DFT results

Q: What does LDA give for AgPd2Zn (space group P4/mmm) (started as P4/mmm)?
A: The volume per atom is 14 Å^3/atom.

Q: What does RPA@r2SCAN give for Ti2TaNbC3 (space group Cm, No. 8) (remark: doubtful: it includes the strain energy of another functional's geometry)?
A: The formation energy is -0.8 eV atom⁻¹.

Task: estimate the HSE06 result for CdSnZn2Te4 (space group I-4, No. 82) ((001) plane strained biaxially by -0.75%).
Answer: computed bandgap 0.9 eV

Task: estimate the HSE06 result for Mg3FeO4 (space group Cmmm) (remark: not the ground state).
Answer: calculated density 4.208 g/cc, average nearest-neighbor distance ⟨dNN⟩ 2.098 angstrom, unit cell dimension a 5.953 angstrom, unit-cell parameter b 8.532 angstrom, c lattice constant 2.995 angstrom and average distance from the Fe site to its 6 nearest neighbors 2.145 angstrom

Q: What does HSE06 give for beryllium diphosphide (space group P2_1/c, No. 14) ((010) plane strained biaxially by -0.5%)?
A: The computed minimum direct band gap is 1.761 eV, the strain energy is 0.548 meV per atom and the ⟨σ∥⟩ (tension positive) is -1.062 GPa.

Q: What does r2SCAN give for Ti4AuC2As (space group P-6m2, No. 187) (+1.5% strain applied along the [11-20] axis)?
A: The unit cell dimension a is 3.135 angstrom, the c lattice constant is 12.73 angstrom, the calculated density is 7.395 g/cc, the average nearest-neighbor distance ⟨dNN⟩ is 2.281 angstrom, the distance from carbon to the closest atom in its first coordination shell is 2.130 angstrom and the distance from carbon to the furthest atom in its first coordination sphere is 2.165 angstrom.

Task: estimate the PBEsol result for BaAl2ZrO6 (space group R32, No. 155).
Answer: formation energy -3.0 eV atom⁻¹

Q: What does r2SCAN give for LaAg5Se4 (space group C2/m, No. 12) ((100) plane strained biaxially by -1.6%)?
A: The computed bandgap is 0.0 eV.